1. CaSnO3/Sr0.5Ba0.5TiO3 on CaSnO3(001): a dielectric-dependent hybrid + SOC VBO (CaSnO3 relative to Sr0.5Ba0.5TiO3) -1.130 eV, calculated band gap of CaSnO3 4.986 eV, calculated band gap of Sr0.5Ba0.5TiO3 3.280 eV
2. La0.5Y0.5Sc0.75In0.25O3/LaInO3 on La0.5Y0.5Sc0.75In0.25O3(001): a dielectric-dependent hybrid + SOC VBO (La0.5Y0.5Sc0.75In0.25O3 relative to LaInO3) -0.256 eV, calculated band gap of La0.5Y0.5Sc0.75In0.25O3 6.516 eV, calculated band gap of LaInO3 4.926 eV
3. Ge/Mg0.875Hg0.125S on Ge(110): HSE06 + SOC VBO (Ge relative to Mg0.875Hg0.125S) 2.640 eV, calculated band gap of Ge 0.716 eV, calculated band gap of Mg0.875Hg0.125S 3.422 eV
4. β-Ga0.5Al1.5O3/β-Ga1.25Al0.75O3 on β-Ga1.25Al0.75O3(001): a dielectric-dependent hybrid + SOC (remark: this method failed a lab check: barrier for holes) VBO (β-Ga0.5Al1.5O3 relative to β-Ga1.25Al0.75O3) -0.225 eV